DFT results

At the DFT-r2SCAN level, NbCu$_2$Au$_{15}$In$_2$(32$\bar{1}$) surface (C2/m) shows a surface energy of 0.92 J/m². At the r2SCAN+rVV10 level, Y$_2$Si$_3$(010) surface (Immm) shows a surface energy of 0.47 J/m². According to DFT-r2SCAN, Tb$_2$Ir$_3$Si(10$\bar{1}$2) surface (P6$_3$/mmc) has a surface energy of 1.61 J/m². At the a learned potential, on slabs that it relaxed and DFT didn't level, NaTbMgZr$_2$B$_5$ (P$\bar{3}$m1) shows a mean surface energy of the equilibrium shape, from slabs that a learned potential relaxed and DFT didn't of 0.83 J/m², a share of the equilibrium shape on its main form of face, from slabs that a learned potential relaxed and DFT didn't of 74 %, a flatness of the equilibrium shape, from slabs that a learned potential relaxed and DFT didn't of 5.08, an elongation of the equilibrium shape, from slabs that a learned potential relaxed and DFT didn't of 1 and a sphericity of the equilibrium shape, from slabs that a learned potential relaxed and DFT didn't of 0.61. At the DFT-r2SCAN level, ZrMnSi (Pnma) shows a density of 5.94 g/cm³, an energy above competing phases of -78 meV/atom, a cohesive energy of 5.30 eV/atom and a states at Fermi level of 0.24 per eV per atom. At the DFT-r2SCAN level, Li$_{16}$Zn$_8$Al$_{16}$Se$_{37}$S$_2$(11$\bar{1}$) surface (P1) (remark: perhaps lowered by a distortion) shows a surface energy of 0.56 J/m². At the r2SCAN+rVV10 level, the (21-1) surface of Tl6Cd2Br3Cl7 (Pm) shows a surface energy of 0.27 J/m². At the DFT-r2SCAN level, Na$_2$O$_2$ (Cmce) shows a bulk modulus of 53 GPa. According to DFT-r2SCAN, GaAl$_3$Ge$_2$SbAs$_3$(11$\bar{2}$6) surface (R3m) has a surface energy of 0.81 J/m². At the r2SCAN+U level, Cu$_3$O$_4$ (C2/m) shows a formation energy of -0.57 eV per atom. At the DFT-r2SCAN level, Pt$_6$Sn$_5$ (C2/c) shows a net magnetic moment of 0.00 μB per atom. At the DFT-r2SCAN level, ThP2O7 (Pca21) shows a volume of 17.5 Å³ per atom. According to DFT-r2SCAN, Ag$_2$In$_8$Sb$_4$As$_3$Te$_3$ (C2) has a density of 5.68 g/cm³, an energy above competing phases of 57 meV/atom, a cohesive energy of 2.79 eV/atom and a states at Fermi level of 0.18 per eV per atom. According to DFT-r2SCAN, interstitial H in Mn3Fe2GeSi2 (Cmcm) has a binding energy of one added H atom of -0.05 eV, a volume that one added H atom takes up of 0.2 Å³, a change of the cell's net moment with one H atom added of -0.38 μB and a net moment lost on adding one H atom of 0.38 μB. At the r2SCAN+rVV10 level, RhTl (P4/mmm) shows a volume of 17.5 Å³ per atom. At the DFT-r2SCAN level, Ba$_3$Ag(PF$_6$)$_8$ (F222) shows a density of 3.00 g/cm³, an energy above competing phases of 15 meV/atom and a cohesive energy of 4.27 eV/atom.